First-principles data

crystal; space group; theory; calculated band gap E_g [eV]
scandium hafnium tantalum nitride (Sc₄Hf₃TaN₈); R3̄m, No. 166; r2SCAN meta-GGA; 0.00
KNaLaTaO₅; P4/nmm, No. 129; HSE06 hybrid DFT; 5.15
C₁₂H₈Cl₂N₄Pd; P2₁/c, No. 14; HSE06 hybrid DFT; 2.89
CsPaV2O8; P-3m1; r2SCAN meta-GGA; 3.51
rubidium lithium gadolinium bromide (Rb₂LiGdBr₆); Fm3̄m, No. 225; HSE06 hybrid DFT; 5.09
RbK3Cd2Sn2; Pm; HSE06 hybrid DFT; 0.34
Cs4La3PaSe8; R-3m; HSE06 hybrid DFT; 0.00
K2Cu3RhF12; C2; HSE06 hybrid DFT; 1.62
CeNiSiH2; P63/mmc; HSE06 hybrid DFT; 0.00
potassium strontium uranium oxide (K₂SrU₂O₇); I4/mmm, No. 139; HSE06 hybrid DFT; 3.77
AgZnRuF6; P-31c; HSE06 hybrid DFT; 2.67
lanthanum palladium arsenide (LaPd₄As₂); P4₂/mnm, No. 136; r2SCAN meta-GGA; 0.00
strontium manganese tantalum oxide (Sr₃Mn₂TaO₉); P3̄m1, No. 164; HSE06 hybrid DFT; 1.69
magnesium nickel oxide (MgNi₂O₄); Pmmn, No. 59; HSE06 hybrid DFT; 1.50
Sn2BiAs; R-3m; HSE06 hybrid DFT; 0.00
VRhSn; F-43m; r2SCAN meta-GGA; 0.63